DFT results

BeCs2I4 (space group C2/m) | DFT-HSE06 | computed energy gap: 4.56 eV
LuRhO3 (space group Pnma) | DFT-r2SCAN | computed energy gap: 1.34 eV [observed: band gap 2.2 eV (perovskite, approximate value)]
Na2CuSb (space group Cmcm) | HSE06 with spin-orbit coupling | computed energy gap: 0.96 eV
Ac4TeSeS4 (space group P2/m), start: r²SCAN | GW (G₀W₀@r²SCAN) | computed energy gap: 3.61 eV
Cs5As3O10 (space group C2/c) | DFT-HSE06 | computed energy gap: 5.32 eV
Cs2HfO2(O2) (space group C2/c) | HSEsol | computed energy gap: 5.41 eV
CsGaAl2Sb2Se2 (space group I-4m2) | G0W0 with spin-orbit coupling | computed energy gap: 1.36 eV
HgRa2 (space group R-3m), spin-paired calculation | r²SCAN+D4 | computed energy gap: 0.00 eV
PoTe15O48 (space group R-3) | r²SCANh | computed energy gap: 2.56 eV
Cu3Li5Cs8Te8 (space group P-4m2) | HSE06+D3 | computed energy gap: 2.10 eV
AlSiCN (space group Pmm2) | DFT-HSE06 | computed energy gap: 2.28 eV
GeSeS (space group P21/c) | DFT-HSE06 | computed energy gap: 2.61 eV
Cu2Li4AsP (space group Pmn21) | DD-r²SCANH with spin-orbit coupling | computed energy gap: 1.15 eV
cubic As4O6 | evGW0 | computed energy gap: 6.87 eV [observed: band gap 4.0 eV (senarmontite type)]
Pt2Co2N (space group I4/mmm) | DFT-r2SCAN | computed energy gap: 0.00 eV
Mg4Ca2P3Cl3 (space group P-3) | DFT-HSE06 | computed energy gap: 3.00 eV
Sn2Pd2SmPr3O14 (space group C2/m) | DFT-r2SCAN (remark: 4f levels left out) | computed energy gap: 1.00 eV
PdMg6Te35O78 (space group P1) | DFT-HSE06 | computed energy gap: 1.30 eV
AuO2 (space group Pnma) | r²SCAN+rVV10 | computed energy gap: 0.00 eV
Ga5In7O18 (space group P-62m) | DFT-r2SCAN | computed energy gap: 2.05 eV
Zn2Cd5Hg2Te3Se6 (space group C2) | r²SCAN+rVV10 | computed energy gap: 0.55 eV
perovskite URbO3 | DFT-r2SCAN | computed energy gap: 1.64 eV
SnNi2Br6 (space group P-31c) | DFT-HSE06 | computed energy gap: 2.53 eV
NiAs-type MgSe (space group P63/mmc) | DD-r²SCANH with spin-orbit coupling | computed energy gap: 3.92 eV [observed: MgSe (zinc blende, F-43m): band gap 4.05 eV (300 K)]